CH6N⁺(aq), singlet; ligand, in any protonation state: methylamine
functional: ωB97M-V/SMD//B3LYP-D4 with no outer waters
HOMO energy: -13.762 eV
LUMO energy (may be a diffuse state): 1.123 eV
continuum solvation energy: -311.2 kJ/mol
dipole moment (about the center of mass): 2.83 D

hydroxylated monoclinic ZrO2(-111) facet bearing 4.5 bridging OH groups per square nanometer, reaction O-H* + Si(nPr)(OMe)3 → O-Si(nPr)(OMe)2* + MeOH (Si(nPr)(OMe)3 = trimethoxy(propyl)silane), lateral cell area: 1.33 nm²
functional: optB88-vdW//r²SCAN+rVV10
remark: r2SCAN+rVV10 missed its lab check on barriers; includes a rearrangement of the surface
activation barrier (from the adsorbed state): 0.39 eV

bond cleavage in gaseous ZrCl4(OH2)⁻ yielding ZrCl3(OH2)⁻ and a neutral Cl atom
functional: ωB97M-V//ωB97X-D3(BJ)
remark: not checked against measurements; a ground state's spin is unsure
dissociation energy at 0 K: 5.14 eV

clean InN(10-10), neutral C atom on N's site, 1.61 nm² cell
functional: r²SCAN+rVV10
remark: this method missed its lab check
segregation energy from the sixth atomic layer to the top atomic layer (negative if favourable): -0.68 eV
segregation energy from the sixth atomic layer to the second atomic layer (negative if favourable): -0.44 eV
segregation energy from the sixth atomic layer to the third atomic layer (negative if favourable): -0.25 eV
segregation energy from the sixth atomic layer to the fourth atomic layer (negative if favourable): -0.08 eV

AuAl2 (Fm-3m), interstitial Cl, most stable site, Cl taken from Cl2 gas
functional: RPBE on rescaled r²SCAN geometries
remark: not checked against measurements
solution energy (without zero-point energy): 2.51 eV
solution energy (with zero-point energy from r2SCAN): 2.52 eV

γ-TiCu
functional: RPBE
remark: not checked against measurements
product ρλ of resistivity and mean free path (constant mean free path, along a): 10.2 ×10⁻¹⁶ Ω m²
product ρλ of resistivity and mean free path (constant mean free path, along c): 15.3 ×10⁻¹⁶ Ω m²
product ρλ of resistivity and mean free path (constant mean free path, averaged over directions): 11.4 ×10⁻¹⁶ Ω m²

clean (110) surface of molybdenum, surface Mo atom (bonded to 10 Mo, and to 2 Cl and Mo of the adsorbate; 0.1 Å above the adsorbate-free surface's top heavy atom) beside the adsorbed product of the step MoOCl4 → MoOCl3* + Cl*, adsorbed at an areal density of 0.89/nm²
functional: r²SCAN ΔSCF on r²SCAN+rVV10 geometries
remark: its lab check passed, but had no case like this; the product may have lower forms
core-level Mo 3d5/2 binding energy (from the Fermi level, calibrated to one measured line): 227.85 eV
core-level Mo 3d5/2 binding-energy shift (relative to the substrate's own line): -0.04 eV
initial-state part of the Mo 3d5/2 shift (relative to the substrate's own line): 0.06 eV
final-state (screening) part of the Mo 3d5/2 shift (relative to the substrate's own line): -0.10 eV

amorphous Ga2O3, Ga atom (bonded to 5 O; to 4 O without the defect; 3.82 Å from the defect) at interstitial H (charge -1; as H on metal; nearest metals Ga at 1.6 Å, Ga at 2.1 Å, Ga at 2.8 Å, Ga at 2.8 Å and Ga at 3.5 Å)
functional: LAK on r²SCAN geometries
remark: such values missed their lab check; a learned potential made the glass; usually not the lowest form at this charge
quadrupole coupling C_Q of ⁷¹Ga: 15.6 MHz